HSE06, with the vacuum from r²SCAN+rVV10 run on Ta2VO3(AsO4)3(001) surface (P-1, No. 2) finished: electron affinity χ of the lowest-energy surface calculated with HSE06 = 7.01 eV
HSE06, with the vacuum from r²SCAN+rVV10 run on NiCrO4(011) surface (Cmcm, No. 63) finished: electron affinity χ of the lowest-energy surface calculated with HSE06 = 5.50 eV